amorphous InGaZnO4 of low density (4.75 g/cm³), Zn atom (bonded to 4 O at 1.86 to 2.08 Å), defect-free, quenched sample 6 by LAK on r²SCAN geometries (remark: such values missed their lab check; a learned potential made the glass) → ⁶⁷Zn quadrupole coupling C_Q (eQV_zz/h) -23.9 MHz
amorphous InGaZnO_x (In/Ga/Zn molar ratio 1/3/6), Zn atom (bonded to 4 O; to 5 O without the defect; 3.29 Å from the defect) at an O vacancy (charge +2; the missing O was bonded to 1 Ga and 3 Zn; nearest metals Ga at 2.1 Å, Zn at 2.4 Å, Zn at 2.4 Å, Zn at 2.6 Å and Zn at 2.9 Å) by r²SCAN (remark: such values missed their lab check; a learned potential made the glass; includes a lasting rearrangement of the glass) → ⁶⁷Zn quadrupole coupling C_Q (eQV_zz/h) 5.5 MHz, EFG tensor asymmetry 0.68
amorphous In-Ga-Zn oxide (In:Ga:Zn = 4:2:3), Zn atom (neighbours O at 1.94, 1.96, 1.97 and 1.99 Å; nearest metal In at 3.07 Å; 2.01 Å from the defect) at an O vacancy (charge +2; the missing O was bonded to 1 Ga and 2 Zn; nearest metals Zn at 2.0 Å, Ga at 2.1 Å, Zn at 2.3 Å, In at 3.5 Å and Ga at 3.6 Å) by LAK on r²SCAN geometries (remark: such values missed their lab check; a learned potential made the glass) → ⁶⁷Zn quadrupole coupling C_Q (eQV_zz/h) 17.8 MHz, EFG tensor asymmetry 0.40
a-Ga-Zn-O (cation ratio Ga:Zn = 1:2), Zn atom (bonded to 4 O; 3.28 Å from the defect) at interstitial H (charge +1; as a hydroxyl; nearest metals Ga at 2.4 Å, Zn at 2.5 Å, Zn at 2.6 Å, Ga at 2.8 Å and Zn at 3.1 Å) by r²SCAN (remark: such values missed their lab check; a learned potential made the glass) → ⁶⁷Zn quadrupole coupling C_Q (eQV_zz/h) 28.4 MHz, EFG tensor asymmetry 0.41
a-In-Zn-O (cation ratio In:Zn = 1:5), Zn atom (bonded to 4 O; 3.93 Å from the defect) at an O vacancy holding two H (charge 0; as two H on metals; the missing O was bonded to 1 In and 3 Zn; nearest metals Zn at 2.0 Å, Zn at 2.1 Å, In at 2.4 Å, Zn at 2.6 Å and Zn at 2.6 Å) by r²SCAN (remark: such values missed their lab check; a learned potential made the glass; the sign means little, as η is near 1) → ⁶⁷Zn quadrupole coupling C_Q (eQV_zz/h) 14.6 MHz, EFG tensor asymmetry 0.90
amorphous InGaZnO_x (In/Ga/Zn molar ratio 3/1/2), Zn atom (bonded to 4 O; to 5 O without the defect; 3.70 Å from the defect) at an O vacancy holding one H (charge -1; as H on metal; the missing O was bonded to 3 In and 1 Zn; nearest metals In at 1.7 Å, In at 2.1 Å, In at 2.5 Å, In at 2.7 Å and Zn at 3.7 Å) by HSE06 on r²SCAN geometries (remark: such values missed their lab check; a learned potential made the glass; it may ionize in a larger cell; metals trap two of the electrons, and in HSE06 such forms are almost never as stable as charge +1) → ⁶⁷Zn quadrupole coupling C_Q (eQV_zz/h) -16.9 MHz
amorphous InGaZnO_x (In/Ga/Zn molar ratio 2/1/2), Zn atom (bonded to 4 O; 3.30 Å from the defect) at an O vacancy (charge 0; the missing O was bonded to 1 In and 2 Ga; nearest metals Ga at 1.6 Å, Ga at 1.6 Å, In at 2.7 Å, Ga at 3.2 Å and Zn at 3.3 Å) by LAK on r²SCAN geometries (remark: such values missed their lab check; a learned potential made the glass; the sign means little, as η is near 1) → ⁶⁷Zn quadrupole coupling C_Q (eQV_zz/h) -18.4 MHz
amorphous Ga-Zn oxide (Ga:Zn = 1:1), Zn atom (bonded to 4 O; 2.75 Å from the defect) at interstitial H (charge +1; as a hydroxyl; nearest metals Ga at 2.4 Å, Ga at 2.5 Å, Ga at 2.5 Å, Zn at 2.6 Å and Zn at 2.7 Å) by HSE06 on r²SCAN geometries (remark: such values missed their lab check; a learned potential made the glass) → ⁶⁷Zn quadrupole coupling C_Q (eQV_zz/h) -11.4 MHz
amorphous InGaZnO_x (In/Ga/Zn molar ratio 1/2/1), Zn atom (bonded to 5 O at 1.92 to 2.37 Å), defect-free, quenched sample 3 by r²SCAN (remark: such values missed their lab check; a learned potential made the glass) → ⁶⁷Zn quadrupole coupling C_Q (eQV_zz/h) -18.4 MHz, EFG tensor asymmetry 0.76
a-In-Zn-O (cation ratio In:Zn = 1:3), Zn atom (bonded to 4 O at 1.89 to 2.04 Å) (the higher in coupling of 2 such), defect-free, quenched sample 3 by LAK on r²SCAN geometries (remark: such values missed their lab check; a learned potential made the glass) → ⁶⁷Zn quadrupole coupling C_Q (eQV_zz/h) -19.1 MHz
amorphous InGaZnO_x (In/Ga/Zn molar ratio 1/3/2), Zn atom (bonded to 4 O at 1.90 to 2.00 Å), defect-free, quenched sample 1 by HSE06 on r²SCAN geometries (remark: such values missed their lab check; a learned potential made the glass) → ⁶⁷Zn quadrupole coupling C_Q (eQV_zz/h) -18.7 MHz
amorphous InGaZnO_x (In/Ga/Zn molar ratio 2/1/3), Zn atom (bonded to 4 O; 2.84 Å from the defect) at interstitial H (charge -1; as H on metal; nearest metals Ga at 1.7 Å, Zn at 2.0 Å, Zn at 2.4 Å, Zn at 2.8 Å and Zn at 3.2 Å) by r²SCAN (remark: such values missed their lab check; a learned potential made the glass; usually not the lowest form at this charge) → ⁶⁷Zn quadrupole coupling C_Q (eQV_zz/h) -26.4 MHz, EFG tensor asymmetry 0.78
amorphous InGaZnO_x (In/Ga/Zn molar ratio 1/1/2), Zn atom (bonded to 4 O at 1.94 to 2.05 Å), defect-free, quenched sample 4 by r²SCAN (remark: such values missed their lab check; a learned potential made the glass) → ⁶⁷Zn quadrupole coupling C_Q (eQV_zz/h) 18.5 MHz, EFG tensor asymmetry 0.71
amorphous InGaZnO_x (In/Ga/Zn molar ratio 1/1/4), Zn atom (bonded to 4 O at 1.95 to 2.07 Å), defect-free, quenched sample 4 by r²SCAN (remark: such values missed their lab check; a learned potential made the glass; the sign means little, as η is near 1) → ⁶⁷Zn quadrupole coupling C_Q (eQV_zz/h) -15.6 MHz, EFG tensor asymmetry 0.96
amorphous InGaZnO_x (In/Ga/Zn molar ratio 5/1/3), Zn atom (bonded to 4 O at 1.92 to 1.99 Å), defect-free, quenched sample 1 by LAK on r²SCAN geometries (remark: such values missed their lab check; a learned potential made the glass) → ⁶⁷Zn quadrupole coupling C_Q (eQV_zz/h) -18.8 MHz
a-Ga-Zn-O (cation ratio Ga:Zn = 1:5), Zn atom (bonded to 4 O at 1.95 to 2.18 Å), defect-free, quenched sample 2 by r²SCAN (remark: such values missed their lab check; a learned potential made the glass) → ⁶⁷Zn quadrupole coupling C_Q (eQV_zz/h) 20.4 MHz, EFG tensor asymmetry 0.10